MACE-MPA-0 (machine-learned potential) run on A15 V3Al, uniaxial [110] strain of +1.5% finished: elastic strain energy = 0.607 meV per atom, axial stress under uniaxial loading (tensile positive) = 1.343 GPa
DFT-LDA run on Zn5S3SeTe in R3m, +1.5% biaxial strain in the (10-10) plane finished: elastic strain energy = 3.852 meV per atom, average in-plane normal stress (+ tensile, − compressive) = 1.907 GPa